Relaxed structures from a DFT study of these cases:
- an N vacancy with added O near the interface of SiO2 on Si3N4 (model 2)
- an N vacancy near the interface of SiO2 on Si3N4 (model 2)

They can include metastable forms and reference structures, such as a clean host or a free molecule. Learned potentials proposed many of the starting structures, and made any amorphous part.

A periodic cell (H17N80O73Si94, charge +1), relaxed in r2SCAN:
264
Lattice="11.3 0 0 0 11.3 0 -0.2279 0.9257 25.4412" pbc="T T T"
Si 1.512 0.64 0.135
O 9.864 2.125 0.102
O 3.106 3.371 0.115
O 10.482 9.239 0.112
H 6.317 5.01 0.361
H 2.421 9.138 0.673
N 7.24 5.162 0.753
O 10.68 6.538 0.822
Si 8.71 1.273 0.895
N 2.099 5.809 0.866
H 7.631 8.994 0.922
O 2.905 0.915 0.971
N 0.326 0.134 1.239
H 2.618 6.63 1.163
N 6.982 8.282 1.216
Si 0.223 9.68 1.288
N 7.342 2.332 1.352
Si 3.092 2.458 1.462
N 1.826 9.075 1.492
N 9.589 4.216 1.562
Si 7.314 6.615 1.648
Si 7.885 3.938 1.789
H 5.663 0.417 1.911
N 1.571 2.991 2.213
Si 1.731 4.808 2.209
Si 10.19 5.735 2.168
Si 6.008 1.768 2.394
N 9.211 0.82 2.507
N 4.488 2.719 2.479
N 5.861 6.654 2.518
Si 5.873 8.34 2.531
N 8.733 6.504 2.748
Si 10.801 0.171 2.764
N 10.8 9.746 2.832
N 4.312 8.896 2.92
N 0.367 5.545 3.045
Si 2.671 9.295 2.996
H 5.34 6.004 3.072
H 2.694 0.359 3.249
H 10.102 9.119 3.201
N 7.489 4.248 3.491
N 2.763 4.877 3.58
N 2.807 10.84 3.82
Si 1.103 2.434 3.877
Si 3.795 3.511 3.926
Si 8.452 1.217 4.003
N 6.787 1.728 3.975
N 0.268 0.928 4.11
N 6.467 8.919 4.105
Si 8.164 5.666 4.163
N 1.954 8.265 4.18
H 0.979 8.539 4.296
Si 1.217 5.068 4.486
N 2.663 2.393 4.586
Si 4.804 8.792 4.593
Si 6.709 3.326 4.722
N 0.351 3.621 4.905
N 9.181 2.434 5.057
N 5.049 3.753 5.068
N 9.565 5.451 5.205
N 7.019 6.409 5.235
N 4.248 7.206 5.193
N 8.835 11.254 5.2
Si 7.309 8.119 5.338
Si 3.339 11.131 5.449
Si 2.587 7.41 5.499
N 8.992 8.23 5.536
Si 10.079 3.83 5.605
Si 0.417 0.26 5.771
N 1.753 5.905 5.812
N 4.25 9.777 5.855
N 11.193 9.897 5.933
Si 9.45 9.833 5.961
N 4.274 1.102 6.206
Si 2.837 2.021 6.232
Si 5.53 6.7 6.153
N 1.968 0.494 6.346
Si 9.202 1.26 6.295
N 7.348 3.787 6.279
Si 9.566 6.775 6.38
N 6.25 8.22 6.725
Si 4.859 3.856 6.822
N 10.761 1.143 6.93
N 2.067 8.024 7.068
Si 0.527 8.807 7.138
N 3.182 3.467 7.158
N 11.008 7.215 7.173
Si 5.318 9.571 7.221
N 5.455 5.455 7.314
Si 1.257 6.456 7.325
N 10.173 3.801 7.426
Si 7.206 5.174 7.356
N 8.793 10.017 7.545
N 6.128 11.053 7.52
Si 5.024 1.064 7.72
N 8.203 1.431 7.66
Si 7.291 2.843 7.749
N 8.583 6.172 7.661
N 5.619 2.645 7.843
Si 10.834 2.36 8.127
Si 7.693 11.155 8.138
H 8.992 9.262 8.191
H 11.08 10.478 8.544
N 1.122 2.642 8.642
Si 2.361 3.794 8.603
Si 9.273 4.828 8.569
N 0.155 9.541 8.617
N 1.808 5.472 8.673
N 4.595 9.357 8.726
N 7.708 4.136 8.763
H 4.103 8.475 8.912
N 4.245 0.797 9.29
H 7.7 10.993 9.566
N 10.364 1.886 9.857
Si 4.482 10.518 9.942
N 10.095 5.239 10.023
N 3.208 3.423 10.142
Si 2.201 6.395 10.061
N 3.687 7.264 10.054
Si 0.027 8.817 10.138
Si 0.727 2.169 10.242
H 4.577 6.831 10.259
N 1.352 7.827 10.428
Si 3.567 1.773 10.52
N 9.746 8.125 10.595
H 7.039 8.426 10.574
N 1.936 1.146 10.824
N 3.07 10.06 10.934
Si 9.645 6.511 11.053
Si 2.899 8.388 11.111
N 7.83 1.581 11.231
N 0.219 10.162 11.177
N 5.737 10.709 11.154
N 0.712 3.512 11.274
Si 9.475 2.021 11.369
H 7.211 2.373 11.367
Si 8.245 8.639 11.367
Si 2.295 3.979 11.526
Si 10.713 4.514 11.516
N 8.575 10.321 11.48
Si 1.722 10.949 11.543
N 2.253 5.624 11.598
O 8.062 6.341 11.612
Si 7.256 11.363 11.726
Si 10.124 10.663 11.927
N 4.404 1.616 12.113
N 9.529 3.512 12.211
N 10.731 6.053 12.34
O 4.653 5.354 12.42
N 10.36 0.958 12.466
Si 5.083 11.374 12.59
N 3.261 7.869 12.696
Si 3.277 6.185 12.842
O 2.671 3.396 12.977
O 7.062 3.941 12.987
N 8.141 8.263 13.105
Si 7.803 6.573 13.268
N 1.527 11.183 13.314
H 3.608 8.51 13.392
N 6.619 11.42 13.377
Si 3.915 2.545 13.51
Si 5.737 4.751 13.453
O 4.05 10.518 13.474
Si 8.598 3.91 13.579
O 10.302 10.109 13.582
Si -0.046 11.624 13.785
O 6.373 6.189 13.954
Si 10.437 6.302 14.05
N 8.895 5.53 14.133
O 4.949 3.568 14.256
Si 9.143 9.04 14.251
Si 2.893 11.269 14.334
O 2.912 5.774 14.366
O 3.416 1.482 14.616
O 10.144 7.827 14.67
O 8.808 2.822 14.769
O 0.341 5.739 14.951
Si 6.923 11.055 15.026
O 8.261 10.046 15.176
O -0.086 0.762 15.283
Si 1.841 5.577 15.561
O 5.646 10.306 15.702
O 2.898 10.526 15.754
O 7.137 1.134 15.872
Si 8.276 2.242 16.206
O 1.895 4.072 16.152
Si 4.282 10.141 16.566
O 2.197 6.675 16.691
Si 10.923 0.856 16.891
O 4.071 8.596 16.943
O 9.392 1.355 16.998
O 7.799 3.541 17.064
O 3.045 2.017 17.318
O 0.479 2.108 17.393
Si 1.802 3.033 17.39
O 9.007 5.975 17.407
O 10.673 8.087 17.543
O 0.036 10.713 17.524
Si 2.97 7.678 17.705
O 4.369 11.088 17.862
Si 7.887 4.905 17.967
O 6.4 5.582 18.078
Si 10.11 6.762 18.32
O 1.805 8.693 18.326
Si 0.246 9.261 18.279
Si 3.773 1.153 18.468
O 0.102 5.859 18.735
O 3.939 6.783 18.684
O 1.789 3.845 18.775
O 4.962 2.081 19.039
Si 5.258 5.955 19.203
O 8.478 4.564 19.427
O 2.721 0.817 19.669
Si 0.84 4.767 19.7
O 9.407 7.28 19.691
O 4.691 4.574 19.834
O 10.861 9.45 19.755
O 8.767 2.111 20.1
Si 4.951 3.07 20.326
O 10.924 3.855 20.311
Si 9.318 3.634 20.443
O 6.022 6.746 20.402
O 1.891 5.428 20.74
Si 9.868 8.496 20.658
O 6.426 11.756 20.772
Si 7.475 1.68 20.992
O 6.428 2.948 20.998
Si 2.935 1.143 21.253
O 3.731 2.585 21.309
O 8.52 9.161 21.263
O 10.773 7.935 21.877
O 3.969 11.337 21.857
O 1.515 1.101 22.038
O 8.903 3.999 21.952
Si 5.91 6.498 22.014
Si 2.659 6.024 22.064
Si 5.559 11.312 22.113
O 4.282 6.241 22.21
O 2.1 7.537 22.159
O 8.162 1.308 22.42
O 6.093 9.842 22.38
O 1.109 9.917 22.542
O 6.631 5.185 22.588
Si 7.511 9.095 22.554
Si 0.818 8.345 22.678
O 6.872 7.609 22.752
Si 0.786 11.389 23.106
Si 7.917 4.42 23.172
O 2.13 5.033 23.229
O 5.871 0.927 23.44
O 10.476 11.529 23.368
Si 7.334 1.56 23.796
O 8.373 9.81 23.756
O 7.244 3.156 23.945
O 8.886 5.178 24.22
O 0.608 7.994 24.226
Si 9.35 10.946 24.44
O 1.032 2.819 24.555
Si 1.557 4.365 24.576
O 1.505 11.601 24.557
N 0.152 5.258 25.069
N 8.244 12.19 25.117
Si 9.866 4.656 25.428
Si 0.435 6.939 25.408

A periodic cell (H17N80O73Si94, net moment 1 μB), relaxed in r2SCAN:
264
Lattice="11.3 0 0 0 11.3 0 -0.2279 0.9257 25.4412" pbc="T T T"
Si 1.512 0.643 0.142
O 9.861 2.124 0.099
O 3.105 3.374 0.112
O 10.482 9.244 0.118
H 6.311 5.008 0.362
N 7.236 5.164 0.748
H 2.421 9.154 0.682
N 2.09 5.817 0.845
O 10.672 6.536 0.803
Si 8.711 1.274 0.9
H 7.625 8.998 0.916
O 2.907 0.921 0.972
H 2.599 6.642 1.146
N 0.324 0.141 1.245
N 6.972 8.287 1.206
Si 0.222 9.688 1.296
N 7.342 2.334 1.351
Si 3.093 2.465 1.463
N 1.826 9.084 1.5
N 9.589 4.219 1.556
Si 7.308 6.62 1.641
Si 7.884 3.942 1.788
H 5.665 0.423 1.917
N 1.572 2.997 2.209
Si 1.73 4.816 2.197
Si 10.188 5.741 2.158
Si 6.009 1.773 2.4
N 9.213 0.828 2.512
N 4.49 2.725 2.478
N 5.851 6.66 2.505
Si 5.871 8.348 2.53
N 8.73 6.51 2.732
Si 10.803 0.181 2.776
N 10.799 9.756 2.838
N 4.313 8.907 2.923
N 0.369 5.559 3.03
Si 2.674 9.307 3.006
H 5.347 6.018 3.084
H 10.119 9.123 3.23
H 2.693 0.374 3.266
N 7.49 4.255 3.486
N 2.766 4.888 3.563
N 2.816 10.851 3.829
Si 1.105 2.444 3.882
Si 3.797 3.523 3.926
Si 8.457 1.225 4.013
N 6.791 1.736 3.977
N 0.274 0.937 4.116
N 6.472 8.934 4.094
Si 8.164 5.677 4.154
N 1.956 8.279 4.189
H 0.99 8.571 4.328
Si 1.221 5.082 4.477
N 2.665 2.41 4.592
Si 4.812 8.804 4.6
Si 6.714 3.336 4.725
N 0.347 3.638 4.888
N 9.182 2.443 5.061
N 5.054 3.766 5.064
N 9.564 5.464 5.187
N 7.019 6.427 5.21
N 4.256 7.216 5.19
N 8.845 11.264 5.205
Si 7.318 8.132 5.328
Si 2.595 7.418 5.504
N 9.002 8.241 5.527
Si 3.346 11.14 5.462
Si 10.079 3.847 5.6
Si 0.419 0.273 5.791
N 1.768 5.906 5.804
N 4.26 9.787 5.863
Si 9.455 9.842 5.973
N 11.2 9.908 5.95
Si 5.542 6.711 6.147
N 4.28 1.112 6.213
Si 2.845 2.033 6.241
Si 9.207 1.27 6.307
N 7.353 3.797 6.279
N 1.974 0.506 6.35
Si 9.567 6.78 6.374
N 6.259 8.233 6.71
Si 4.866 3.865 6.823
N 10.767 1.172 6.935
N 2.071 8.024 7.068
N 3.193 3.479 7.158
N 11.018 7.201 7.152
Si 0.525 8.8 7.154
Si 5.337 9.584 7.232
N 5.466 5.467 7.306
Si 1.269 6.449 7.324
N 10.185 3.841 7.406
Si 7.211 5.177 7.37
N 8.792 10.022 7.547
N 6.144 11.07 7.515
Si 5.03 1.07 7.734
N 8.207 1.438 7.669
N 8.58 6.182 7.651
N 5.626 2.655 7.841
Si 7.298 2.849 7.752
Si 10.845 2.412 8.123
H 9.043 9.302 8.215
Si 7.703 11.159 8.164
N 1.139 2.649 8.634
Si 2.375 3.794 8.612
Si 9.283 4.848 8.577
N 0.13 9.49 8.637
H 11.077 10.438 8.588
N 1.829 5.473 8.667
N 4.637 9.364 8.741
N 7.719 4.144 8.762
H 4.162 8.472 8.938
N 4.258 0.799 9.298
H 7.703 10.969 9.591
N 10.336 2.055 9.821
N 10.086 5.264 10.029
N 3.716 7.266 10.044
Si 4.504 10.521 9.967
N 3.212 3.418 10.149
Si 2.233 6.392 10.058
Si 0.712 2.204 10.25
Si 0.025 8.766 10.178
H 4.602 6.837 10.278
N 1.378 7.808 10.417
Si 3.54 1.758 10.527
N 9.72 8.117 10.602
H 7.07 8.416 10.665
N 1.905 1.133 10.795
N 3.079 10.062 10.921
Si 9.595 6.513 11.08
Si 2.915 8.392 11.102
N 7.803 1.585 11.245
N 0.24 10.088 11.221
N 5.734 10.72 11.19
Si 10.091 10.967 11.176
H 7.15 2.36 11.286
N 0.719 3.55 11.27
Si 9.44 2.07 11.366
Si 2.303 3.99 11.534
Si 10.711 4.538 11.526
Si 8.271 8.686 11.456
Si 1.71 10.928 11.547
N 2.28 5.633 11.595
N 8.572 10.332 11.637
O 8.035 6.278 11.653
Si 7.256 11.365 11.804
N 4.363 1.61 12.123
N 9.518 3.542 12.214
N 10.392 0.956 12.303
O 4.663 5.342 12.429
N 10.711 6.066 12.354
Si 5.054 11.375 12.617
N 3.302 7.874 12.681
Si 3.3 6.195 12.841
O 2.659 3.415 12.989
O 7.042 3.914 12.998
N 8.156 8.227 13.151
Si 7.793 6.557 13.303
N 1.488 11.151 13.277
H 3.615 8.529 13.38
N 6.572 11.449 13.425
Si 3.881 2.536 13.525
Si 5.729 4.729 13.475
O 4.009 10.524 13.492
Si 8.579 3.901 13.582
Si 11.134 11.481 13.669
O 10.304 10.102 13.849
O 6.362 6.158 13.998
Si 10.409 6.295 14.071
N 8.88 5.499 14.162
O 4.924 3.552 14.272
Si 9.16 9.059 14.289
Si 2.815 11.269 14.319
O 2.915 5.801 14.364
O 3.354 1.48 14.62
O 8.769 2.786 14.748
O 10.104 7.777 14.725
O 0.332 5.702 14.941
O -0.085 0.875 15.123
Si 6.887 11.029 15.06
O 8.15 9.97 15.222
Si 1.832 5.567 15.54
O 5.574 10.328 15.719
O 2.83 10.536 15.755
O 7.116 1.106 15.921
O 1.925 4.062 16.126
Si 8.271 2.208 16.192
Si 4.211 10.144 16.556
Si 10.949 0.851 16.723
O 2.165 6.651 16.694
O 9.422 1.341 16.946
O 4.027 8.588 16.916
O 7.81 3.513 17.067
O 3.081 2.044 17.331
O 0.516 2.061 17.324
Si 1.804 3.02 17.351
O 8.998 5.96 17.401
O 0.043 10.694 17.38
O 10.658 8.077 17.505
Si 2.94 7.668 17.684
Si 7.881 4.885 17.948
O 4.298 11.054 17.886
O 6.389 5.56 18.054
Si 0.226 9.28 18.195
Si 10.094 6.769 18.297
O 1.777 8.688 18.304
Si 3.758 1.143 18.476
O 1.747 3.837 18.74
O 0.079 5.873 18.746
O 3.926 6.775 18.665
O 4.966 2.037 19.069
Si 5.244 5.94 19.171
O 8.455 4.565 19.425
O 2.696 0.837 19.682
Si 0.823 4.763 19.678
O 9.384 7.315 19.658
O 10.828 9.501 19.673
O 4.685 4.556 19.811
O 8.76 2.112 20.101
Si 4.948 3.06 20.324
O 10.91 3.858 20.308
Si 9.305 3.639 20.433
O 6.014 6.726 20.375
Si 9.86 8.545 20.596
O 1.886 5.406 20.725
O 6.435 11.747 20.784
Si 7.474 1.68 20.994
O 6.421 2.943 21.009
O 8.517 9.202 21.237
Si 2.93 1.156 21.258
O 3.727 2.596 21.321
O 10.777 7.988 21.812
O 8.893 4.003 21.946
O 3.968 11.348 21.859
Si 2.652 6.015 22.042
Si 5.908 6.495 21.985
O 1.517 1.112 22.057
O 2.089 7.528 22.137
Si 5.557 11.316 22.119
O 4.277 6.241 22.188
O 8.165 1.312 22.425
O 6.089 9.845 22.398
Si 7.516 9.105 22.531
O 6.62 5.189 22.591
Si 0.812 8.35 22.645
O 1.132 9.921 22.55
O 6.884 7.611 22.703
Si 0.793 11.39 23.114
Si 7.91 4.423 23.166
O 2.132 5.033 23.221
O 5.871 0.932 23.446
O 10.481 11.523 23.37
O 8.38 9.806 23.744
Si 7.335 1.563 23.798
O 7.241 3.16 23.945
O 8.882 5.179 24.215
O 0.573 7.974 24.186
Si 9.35 10.943 24.439
O 1.035 2.817 24.554
Si 1.558 4.365 24.569
O 1.504 11.6 24.569
N 0.149 5.252 25.058
N 8.245 12.189 25.118
Si 9.862 4.655 25.422
Si 0.424 6.936 25.386

A periodic cell (H17N80O73Si94, charge -1), relaxed in r2SCAN:
264
Lattice="11.3 0 0 0 11.3 0 -0.2279 0.9257 25.4412" pbc="T T T"
Si 1.509 0.638 0.138
O 9.86 2.128 0.097
O 3.102 3.365 0.109
O 10.483 9.237 0.122
H 6.316 5.016 0.368
H 2.421 9.151 0.692
N 7.241 5.171 0.753
O 10.687 6.537 0.81
Si 8.712 1.278 0.903
N 2.103 5.802 0.867
H 7.619 9.002 0.928
O 2.9 0.921 0.973
N 0.319 0.14 1.24
H 2.619 6.625 1.162
N 6.967 8.289 1.212
Si 0.22 9.687 1.302
N 7.343 2.342 1.354
Si 3.088 2.465 1.468
N 1.825 9.088 1.51
N 9.592 4.225 1.553
Si 7.309 6.625 1.651
Si 7.889 3.948 1.795
H 5.666 0.432 1.917
N 1.573 3.001 2.219
Si 1.732 4.814 2.224
Si 10.193 5.744 2.164
Si 6.009 1.782 2.405
N 9.215 0.837 2.511
N 4.485 2.729 2.482
N 5.846 6.66 2.505
Si 5.864 8.349 2.539
N 8.736 6.515 2.737
Si 10.804 0.188 2.776
N 10.796 9.763 2.84
N 4.306 8.903 2.932
N 0.368 5.56 3.043
Si 2.672 9.317 3.018
H 5.366 6.021 3.109
H 2.68 0.387 3.281
H 10.134 9.125 3.254
N 7.501 4.262 3.491
N 2.761 4.891 3.59
N 2.826 10.862 3.833
Si 1.108 2.451 3.896
Si 3.798 3.525 3.941
Si 8.458 1.231 4.015
N 6.792 1.744 3.977
N 0.279 0.94 4.113
N 6.468 8.94 4.094
Si 8.175 5.683 4.168
N 1.951 8.299 4.205
H 0.996 8.615 4.369
Si 1.214 5.091 4.501
N 2.667 2.411 4.603
Si 4.809 8.807 4.612
Si 6.724 3.344 4.734
N 0.347 3.642 4.902
N 9.181 2.448 5.058
N 5.063 3.772 5.065
N 9.575 5.475 5.201
N 7.016 6.438 5.199
N 4.246 7.222 5.205
N 8.844 11.266 5.196
Si 7.319 8.14 5.327
Si 2.585 7.442 5.527
N 9.003 8.248 5.519
Si 3.351 11.152 5.472
Si 10.075 3.849 5.622
Si 0.422 0.276 5.792
N 1.742 5.938 5.819
N 4.262 9.795 5.87
Si 9.46 9.848 5.971
N 11.204 9.913 5.953
N 4.279 1.122 6.225
Si 5.545 6.716 6.15
Si 9.207 1.271 6.304
Si 2.843 2.043 6.261
N 7.366 3.809 6.282
N 1.975 0.511 6.353
Si 9.571 6.799 6.39
N 6.259 8.24 6.706
Si 4.87 3.872 6.827
N 10.769 1.176 6.916
N 2.062 8.053 7.086
N 3.197 3.504 7.151
N 11.007 7.242 7.185
Si 0.52 8.838 7.199
Si 5.341 9.591 7.244
N 5.473 5.473 7.307
Si 1.256 6.48 7.349
N 10.173 3.828 7.418
Si 7.215 5.181 7.388
N 8.803 10.03 7.54
N 6.159 11.074 7.498
Si 5.046 1.074 7.741
N 8.211 1.443 7.664
N 8.581 6.189 7.655
N 5.637 2.663 7.832
Si 7.309 2.857 7.758
Si 10.846 2.39 8.132
H 9.12 9.362 8.233
Si 7.711 11.161 8.163
N 1.145 2.668 8.601
Si 2.376 3.821 8.614
Si 9.291 4.856 8.588
H 11.14 10.536 8.618
N 1.826 5.504 8.675
N 0.126 9.567 8.668
N 7.723 4.152 8.768
N 4.653 9.371 8.753
H 4.18 8.478 8.964
N 4.306 0.806 9.302
H 7.745 10.96 9.584
N 10.378 1.916 9.803
N 10.124 5.275 10.011
Si 4.528 10.527 9.99
N 3.239 3.443 10.124
Si 2.203 6.436 10.075
N 3.699 7.297 10.061
Si 0.738 2.174 10.217
Si 0.028 8.883 10.238
H 4.57 6.851 10.317
N 1.365 7.869 10.424
Si 3.583 1.781 10.522
N 9.771 8.135 10.635
H 7.139 8.484 10.599
N 1.96 1.156 10.748
N 3.101 10.102 10.945
Si 9.64 6.521 11.077
Si 2.901 8.437 11.12
N 7.831 1.565 11.182
N 0.731 3.538 11.222
N 5.791 10.702 11.182
H 7.221 2.365 11.31
N 0.258 10.199 11.274
Si 9.491 1.967 11.351
Si 8.316 8.731 11.429
Si 2.311 3.992 11.512
Si 10.71 4.506 11.516
N 2.256 5.64 11.589
O 8.064 6.259 11.59
N 8.683 10.38 11.589
Si 1.738 11.013 11.617
Si 7.323 11.361 11.782
N 4.425 1.607 12.105
N 9.495 3.506 12.126
Si 10.254 10.691 12.255
O 4.651 5.379 12.399
N 10.721 6.033 12.364
N 10.389 1.039 12.478
Si 5.114 11.366 12.611
N 3.269 7.888 12.694
Si 3.28 6.207 12.832
O 2.744 3.422 12.941
O 7.027 3.919 12.894
N 8.116 8.196 13.106
Si 7.795 6.523 13.232
N 1.597 11.419 13.282
Si 5.734 4.743 13.416
H 3.603 8.534 13.393
N 6.64 11.438 13.413
Si 3.948 2.536 13.509
Si 8.562 3.851 13.503
O 4.086 10.506 13.499
O 10.291 9.812 13.602
Si 0.311 1.485 13.81
O 6.371 6.155 13.953
N 8.857 5.438 14.107
Si 10.387 6.226 14.086
O 4.962 3.587 14.253
Si 9.129 8.944 14.278
Si 2.901 11.306 14.307
O 2.902 5.799 14.354
O 3.548 1.48 14.652
O 8.703 2.758 14.698
O 10.006 7.664 14.808
O 0.322 5.675 14.97
Si 6.94 10.999 15.047
O 11.098 11.829 15.146
O 8.208 9.941 15.206
Si 1.833 5.56 15.539
O 5.641 10.272 15.718
O 2.899 10.551 15.742
O 7.147 1.059 15.935
Si 8.284 2.192 16.168
O 1.983 4.08 16.161
Si 4.263 10.134 16.541
Si 10.934 0.781 16.703
O 2.164 6.667 16.681
O 4.04 8.587 16.939
O 9.441 1.391 16.975
O 7.8 3.507 17.035
O 0.554 2.005 17.231
O 3.114 2.034 17.337
Si 1.813 2.98 17.323
O 8.991 5.949 17.419
O 0.02 10.692 17.521
O 10.653 8.064 17.56
Si 2.942 7.666 17.684
Si 7.873 4.86 17.932
O 4.362 11.046 17.876
O 6.384 5.543 18.057
Si 10.094 6.741 18.318
O 1.783 8.666 18.34
Si 0.228 9.261 18.255
Si 3.79 1.121 18.464
O 1.718 3.758 18.743
O 0.079 5.829 18.742
O 3.922 6.755 18.666
O 4.988 2.021 19.08
Si 5.24 5.925 19.168
O 8.435 4.524 19.415
O 2.732 0.794 19.675
Si 0.816 4.711 19.665
O 9.398 7.251 19.706
O 4.688 4.543 19.826
O 10.852 9.431 19.757
O 8.748 2.082 20.115
Si 4.947 3.044 20.329
O 10.894 3.83 20.317
Si 9.29 3.614 20.427
O 6.007 6.713 20.378
Si 9.854 8.488 20.644
O 1.882 5.356 20.716
O 6.425 11.723 20.806
Si 7.463 1.657 21.007
O 6.411 2.921 21.035
Si 2.932 1.131 21.248
O 3.72 2.575 21.32
O 8.499 9.158 21.255
O 8.877 3.99 21.942
O 10.733 7.951 21.901
O 3.96 11.333 21.888
O 1.511 1.087 22.04
Si 2.637 5.991 22.024
Si 5.892 6.479 21.986
O 2.06 7.501 22.106
Si 5.548 11.302 22.143
O 4.261 6.229 22.186
O 8.157 1.292 22.438
O 6.079 9.832 22.431
O 6.606 5.175 22.597
Si 7.503 9.083 22.55
O 1.123 9.9 22.552
O 6.858 7.594 22.722
Si 0.806 8.329 22.662
Si 0.789 11.374 23.107
Si 7.903 4.412 23.164
O 2.124 5.024 23.219
O 10.477 11.508 23.371
O 5.865 0.922 23.468
Si 7.331 1.554 23.81
O 8.374 9.792 23.758
O 7.239 3.151 23.953
O 8.878 5.173 24.209
O 0.635 7.975 24.217
Si 9.347 10.934 24.444
O 1.028 2.813 24.552
Si 1.555 4.359 24.569
O 1.503 11.597 24.561
N 0.15 5.253 25.058
N 8.247 12.185 25.127
Si 9.86 4.66 25.419
Si 0.443 6.93 25.403
